First-principles data

| compound | space group | system | method | remark | highest-frequency Γ mode without LO–TO splitting [1/cm] |
|---|---|---|---|---|---|
| cubic Cl6Cs2GeZn | Fm-3m | - | DFT-LDA | without LO-TO splitting | 284 |
| PbHg4SeTe4 | R3m | - | r2SCAN meta-GGA | without LO-TO splitting | 140 |
| rhombohedral STeW | R3m | - | BEEF-vdW | without LO-TO splitting | 383 |
| trigonal Hg2SeTe2Zn | P3m1 | - | r2SCAN meta-GGA | without LO-TO splitting | 182 |
| trigonal AlHRbSb | P3m1 | - | DFT (PBEsol) | without LO-TO splitting | 1579 |
| tetragonal Al3As2Sb | I-4m2 | +2.25% isotropic strain within the (110) plane | DFT (PBEsol) | without LO-TO splitting | 360 |
| ReB | Pnma | - | DFT (PBEsol) | without LO-TO splitting | 729 |
| tetragonal LaMg6In2 intermetallic | P4/mmm | in the unit cell of SrMg6In2 | PET-OMat-S (machine-learned potential) | without LO-TO splitting | 227 |